Calculated properties

Compound  Symmetry  Case  Functional  Remark  Result
CsCuO2  Cmcm  zinc substitutional on copper, Zn doping level: 25%  B3LYP  -  calculated HOMO-LUMO gap 2.154 eV; net spin magnetization integrated over the cell 1 μB; largest atomic spin magnetic moment 0.226 μB
GeSb2Se4  R3m  sheet, 1 layer  DFT-LDA  doubtful  ionization potential (IP) 5.13 eV